Calculated properties

[G0W0@ωB97X-D3(BJ)//ωB97X-D3(BJ)] gaseous SeO2Br2, name: dibromodioxoselenium: binding energy of occupied level 7 counted down from the HOMO, degenerate levels counted once = 12.8 eV, binding energy of occupied level 8 counted down from the HOMO, degenerate levels counted once = 15.7 eV, binding energy of occupied level 9 counted down from the HOMO, degenerate levels counted once = 16.3 eV, binding energy of occupied level 10 counted down from the HOMO, degenerate levels counted once = 16.6 eV
[a collision-limit estimate on ωB97M(2)//PBE0-D3(BJ)] gas-phase reaction Sc(OMe)3 → Sc(OMe)2 + OMe (remark: not checked against measurements): log10(k∞,max/s⁻¹) at 200 °C = -33.0, log10(k∞,max/s⁻¹) at 300 °C = -23.9, log10(k∞,max/s⁻¹) at 400 °C = -17.6
[r2SCAN] Rh (fcc) sigma-9 (221)[1-10] symmetric tilt boundary containing Ta, site of lowest segregation energy, one solute atom per 0.87 nm²: nearest Rh neighbor distance of the Ta solute = 2.64 angstrom, Bader charge of solute Ta = 1.64 e, Voronoi volume of the Ta solute = 13.9 Å^3
[B2GP-PLYP-D3(BJ)//ωB97X-D3(BJ)] gas-phase dissociation Hf(NMe2)3(O2CH) → Hf(NMe2)2(O2CH) + NMe2 (remark: not checked against measurements): dissociation energy at 0 K = 4.29 eV
[HSE06//r2SCAN+rVV10] lone V ad-atom directly on GaN(10-10), with no layer in between (remark: the same calculation in r2SCAN+rVV10 missed its lab check on barriers; the adatom is metastable, as it's lower once it enters or rearranges the surface; assumes that the spin changes freely along the path; functionals disagree on its spin): lowest hopping diffusion barrier = 0.359 eV, hopping diffusion barrier along the second easiest direction = 1.867 eV
[HSE06 (partly with r2SCAN force constants) + T-matrix and Boltzmann transport] BN in F-43m, Cl on N's site, neutral, 1e20 defects/cm³ (remark: the same calculation in r2SCAN missed its lab check; from a small supercell, whose images affect the defect strongly): average rate of phonon scattering by defects at 3 THz from bond-stiffness changes alone = 0.16 ns⁻¹, average rate of phonon scattering by defects at 4 THz from bond-stiffness changes alone = 0.52 ns⁻¹, average rate of phonon scattering by defects at 6 THz from bond-stiffness changes alone = 2.9 ns⁻¹, average rate of phonon scattering by defects at 8 THz from bond-stiffness changes alone = 11 ns⁻¹, average rate of phonon scattering by defects at 12 THz from bond-stiffness changes alone = 110 ns⁻¹, average rate of phonon scattering by defects at 16 THz from bond-stiffness changes alone = 170 ns⁻¹
[ωB97M-V/SMD//B3LYP-D4] first reaction intermediate formed when the OH⁻ ion cleaves the Si-Ge bond of Si(GeH3)(OH)F-GeH3 (a model cluster for SiGe) in aqueous solution, 3 further explicit waters, etchant at 1 mol/L, associative path; at this point: adduct: Wiberg bond order between the central Si and the leaving Ge = 0.88, IAO-derived charge of the silicon center = 1.23 e, IAO partial charge of the leaving germanium atom = 0.12 e
[LAK on r2SCAN geometries] amorphous form of In2O3, O atom (neighbours In at 2.10 Å (which has 4 O), In at 2.14 Å (6 O), In at 2.17 Å (5 O), In at 2.52 Å (6 O); 2.51 Å from the defect) at an O vacancy with one H 3.3 Å away (charge 0; as H on metal; the missing O was bonded to 3 In; the metals nearest to the vacant site are In at 1.6 Å, In at 2.1 Å, In at 2.4 Å, In at 3.1 Å and In at 3.8 Å) (remark: not checked against measurements; a learned potential made the glass; this form is never the stable one in HSE06): ¹⁷O isotropic hyperfine coupling constant = -64.9 MHz, ¹⁷O HFC tensor principal value of least magnitude = -54.1 MHz, intermediate-magnitude principal value of the ¹⁷O hyperfine tensor = -54.6 MHz, principal ¹⁷O hyperfine coupling constant of largest magnitude = -86.0 MHz
[r2SCAN+rVV10] densified SiO2 glass, reaction Si-O + NH3 → Si-NH2 + H-O of one molecule with one Si-O bond, for one 1.65 Å Si–O bond chosen for its low-energy transition state, attacked Si coordinated by 4 O, leaving O by 2 Si, Si–O–Si angle 123° (remark: this method missed its lab check on reaction energies; the glass is a bond-switching model): free energy change of the reaction at 25 °C with every gaseous species at 1 bar = 0.31 eV, free energy change of the reaction at 400 °C with every gaseous species at 1 bar = 0.92 eV, free energy change of the reaction at 900 °C with every gaseous species at 1 bar = 1.68 eV
[PBEsol] Pt in Fm-3m, (2 2 3) facet, unreconstructed (111) vicinal (remark: not checked against measurements): workfunction = 5.75 eV; vs experimental value: Pt (fcc, Fm-3m): work function = 5.65 eV (298 K)
[PBEsol] clean Si(001)-2×1, band of the umbrella of SnH3 bonded to Ge (one mode per cell) at the reacting site after the step SnH4(g) → SnH3* + H* (at neighbouring atoms of two dimers in one row (bare Ge and bare Ge)), 2.4 nm² cell (remark: not checked against measurements; the product may have lower forms): out-of-plane IR intensity per cell = 140 km/mol
[rev-vdW-DF2] lone Ti adatom on the bare (010) face of NiSi (space group No. 62 in the Pnma setting, b shortest) (remark: the same calculation in r2SCAN+rVV10 missed its lab check on barriers; the adatom is metastable, as it's lower once it enters or rearranges the surface; it may sink or react before it hops; probably depends on the cell's size; the thin slab distorts; the surface is metastable, as it has a lower form): lowest hopping diffusion barrier = 0.674 eV, hopping diffusion barrier along the second easiest direction = 1.927 eV
[HSE06] cubic InP in F-43m, As_In center, charge +1, spin 1/2, about Td symmetry, nucleus: In with 4 P at 2.55 to 2.61 Å, 2.61 Å from the atom with the most spin, mean of 12 alike (remark: the isotropic part lacks core polarization): principal ¹¹⁵In hyperfine coupling constant of smallest magnitude = -7.72 MHz, indium-115 hyperfine tensor eigenvalue with the second-largest absolute value = -11.5 MHz, largest-magnitude principal value of the ¹¹⁵In hyperfine tensor = -13.4 MHz
[r2SCAN+rVV10] wurtzite-phase Al0.67Sc0.33N(0001) layer between two platinum (111) contacts held at the same potential, 8 cation planes thick, ordered alloy with zigzag chains of the rarer cation, fcc Pt strained to fit the film, abrupt single-domain model, with Nb in place of the metal of the electrode's first plane at its top interface, polarized away from the top interface, planes counted from the interface that the polarization points away from (remark: not checked against measurements; an electrode reconstructed): local density of states at the Fermi energy in cation plane 1 = 0.035 per eV per cation, local density of states at the Fermi energy in cation plane 2 = 0.0044 per eV per cation, local density of states at the Fermi energy in cation plane 3 = 0.00044 per eV per cation, local density of states at the Fermi energy in cation plane 4 = 5.8e-05 per eV per cation, local density of states at the Fermi energy in cation plane 5 = 0.00019 per eV per cation, local density of states at the Fermi energy in cation plane 6 = 0.00045 per eV per cation
[PBEsol] Co in Fm-3m, unsupported nanowire of diameter 0.87 nm with its axis along [110], made, periodic cell of 14 atoms, current parallel to the wire, at 300 K (remark: not checked against measurements; a lower magnetic state may have been missed): ballistic-limit conductance (chemical potential shift Δμ = -0.2 eV) = 12.3 G₀, ballistic-limit conductance (chemical potential shift Δμ = -0.1 eV) = 11.3 G₀, ballistic-limit conductance (chemical potential shift Δμ = +0.1 eV) = 10.5 G₀, ballistic-limit conductance (chemical potential shift Δμ = +0.2 eV) = 11.9 G₀
[PW6B95-D3(BJ)//ωB97X-D3(BJ)] SiHCl(NH2)2 + NH3 → SiH(NH2)3 + HCl (gas-phase protonolysis): enthalpy of reaction at 298 K = 46.1 kJ/mol
[r2SCAN+rVV10] amorphous hydrogenated silicon carbonitride (a-SiCN:H) containing 21 at.% hydrogen (Si46N32C26H28 model), reaction Si-N + HCl → Si-Cl + H-N of one molecule with one Si-N bond, at the bond with the lowest TS energy found (remark: barely checked against measurements; the glass is a bond-switching model; this glass's gap and easiest reactions may be those of defects; probably about 0.2 eV too low, to judge by coupled cluster on molecules; the molecule may have easier ways to react; the attacked bond doesn't fully break): ETS − E(lowest state of the molecule beside the bond) = 0.17 eV
[r2SCAN+rVV10] amorphous InGaZnO4 with 6.9 OH per nm², band of the antisymmetric deformation of SiH3 bonded to O (mixed with the bend of OH bonded to Ga and In; the higher in wavenumber of 2 such; one mode per cell) at the reacting site after the step O-H* + SiH3(NiPr2) → O-SiH3* + HNiPr2, 1.2 nm² cell (remark: such values missed their lab check in r2SCAN+rVV10; one small patch, and a learned potential made the glass; the product may have lower forms): harmonic normal-mode frequency = 975 1/cm, harmonic vibrational frequency upon H-to-D isotopic substitution = 709 1/cm
[RPBE on rescaled rev-vdW-DF2 geometries] single Mo-for-Al substitution 4.2 Å under the mixed Al–Ru termination of RuAl(110) (remark: the same calculation in rev-vdW-DF2 missed its lab check on pure metals): reaction energy ΔE for host + Mo(s) → Mo-substituted host + Al(s) = 0.57 eV
[r2SCAN-D4/SMD//B3LYP-D4] the aqueous cleavage of the Si-Si bond of Si(OH)2-Si on an edge of a ten-atom cage cut from silicon and capped with H, as on a (100) face (a cluster model of silicon) by water (helped by H3PO4), 3 further explicit waters, etchant at 1 mol/L, associative path (remark: this method missed its lab check): free energy of activation ΔG_act (25 °C, max. rise from reactants or any prior minimum) = 76.3 kJ/mol, log10 k (Eyring, per bond, k in s⁻¹, 25 °C, 1 M etchant) = -0.6
[r2SCAN on HSE06 geometries] zircon-type O4SiZr, N_O center, charge +2, spin 1/2, about C1 symmetry, nucleus: N with 1 O at 1.40 Å, 1 Si at 1.83 Å and 1 Zr at 2.21 Å, part of the defect and with the most spin (remark: a lower, rearranged state exists): ¹⁴N nuclear quadrupole coupling constant = -6.47 MHz, spin-up minus spin-down electron count in the atom's Voronoi cell = 0.777 electrons
[LAK ΔSCF on r2SCAN geometries] amorphous In-Ga-Zn-O (In:Ga:Zn = 1:3:2), In atom (with a share of the trapped electrons; neighbours O at 2.09, 2.18, 2.38 and 2.40 Å; nearest metal Zn at 2.88 Å; 1.54 Å from the defect) at an O vacancy (charge 0; the missing O was bonded to 1 In, 1 Ga and 2 Zn; nearest metals In at 1.5 Å, Zn at 1.8 Å, Ga at 2.0 Å, Zn at 2.5 Å and Ga at 3.6 Å) (remark: not checked against measurements; a learned potential made the glass): In 3d BE shift vs. mean In BE of the defect-free film = -0.69 eV
[r2SCAN ΔSCF on r2SCAN+rVV10 geometries] bare AlN(10-10), Cl atom (in Cl3Ti; bonded to Ti, and to Al of the surface; Cl-Ti 2.55 Å, Cl-surface Al 2.26 Å) of the adsorbed product of the step TiCl4 → TiCl3* + Cl*, coverage 1.08 per nm² (remark: its lab check passed, but had no case like this; the product may have lower forms): Cl 2p3/2 core-level binding energy (CLBE, from the surface's pre-adsorption vacuum level, aligned to one measured peak) = 204.13 eV
[HSE06] oxygen vacancy in amorphous indium–tin oxide (In:Sn atomic ratio 9:1), Fermi level at the conduction band edge, relative to ½O2 (remark: a learned potential made the glass; not checked against measurements): formation energy standard deviation among defect sites, charge +2 = 0.64 eV